First-principles data

Crystal; Symmetry; System; Method; Remark; Result
barium strontium bismuth fluoride (Ba₆SrBi₃F₈); P4mm, no. 99; (101) facet; r2SCAN+rVV10; perhaps lowered by a distortion; γ_surf 0.61 J/m^2
NbFePbBaO₆; Aem2, no. 39; -; r2SCAN+U; -; magnetization M 0.00 Bohr magnetons per atom
potassium neodymium fluoride (KNdF₄); P6̄, no. 174; -; r²SCAN; -; "mass per unit volume 4.89 g/cm^3; energy relative to competing phases 11 meV per atom"
w-boron nitride; P6₃mc, no. 186; -; HSEsol; -; magnetization M 0.00 Bohr magnetons per atom
SrNiIn4; Cmcm; -; r²SCAN; -; magnetization M 0.00 Bohr magnetons per atom
radium lutetium tantalum oxide (Ra₂LuTaO₆); Fm3̄m, no. 225; -; G0W0@r2SCAN; -; computed direct–fundamental quasiparticle gap difference (G₀W₀, electron–hole interaction neglected) 0.00 eV
Au₂SbAsTe₂; P1, no. 1; -; r2SCAN+rVV10; "without scattering by electrons; metallic, and in good metals electrons carry most of the heat; the lattice part leaves out scattering by electrons, so may be too high"; "r2SCAN-BTE κl ∥ a at 300 K 4.05 W/(m·K); κL along b at 300 K (r2SCAN, phonon BTE) 1.96 W/(m·K); lattice thermal conductivity along [001] at 300 K obtained by solving the BTE with r2SCAN force constants 3.65 W/(m·K); mean κ_lat at 300 K with no phonon–isotope scattering (r2SCAN phonon BTE) 3.09 W/(m·K); r2SCAN-BTE phonon thermal conductivity at 300 K, maximised over all directions 4.95 W/(m·K)"
Ni₅SiTe₂; I4/mmm, no. 139; -; r2SCAN+rVV10; -; "elastic shear modulus 40 GPa; Young's modulus 96 GPa"
Sr₃C₆F₅; P6̄m2, no. 187; -; r²SCAN; -; magnetization M 0.00 Bohr magnetons per atom
Os3P3Te2Se; P21/c; -; r2SCAN+rVV10; -; volume per atom 18.1 Å³ per atom
zinc platinum oxide (Zn₂PtO₄); Cmmm, no. 65; -; HSE; -; computed Eg 3.13 eV
nickel niobium oxide (Ni₄Nb₂O₉); Pnna, no. 52; -; r2SCAN+U; -; "largest atomic magnetic moment 1.68 μ_B; magnetic polarization J 0.00 T; ferromagnetic stabilization energy relative to the lowest competing magnetic order -15 meV per magnetic atom"
ordered ZnTe₀.₅S₀.₅; Cm, no. 8; -; r2SCAN+rVV10; -; volume per atom 23.4 Å³ per atom
Nb₂Ti₂PbBa₂TlO₁₂; P4̄m2, no. 115; -; r²SCAN; -; volume per atom 13.0 Å³ per atom
Au3AsS3; P-3m1; (0001) surface; r2SCAN+rVV10; -; valence band maximum below the vacuum level 6.08 eV
SnGe₂O₆; P4₂/mnm, no. 136; temperature: 300; r²SCAN; -; lattice thermal conductivity along [001] at 300 K obtained by solving the BTE with r2SCAN force constants 27.86 W/(m·K)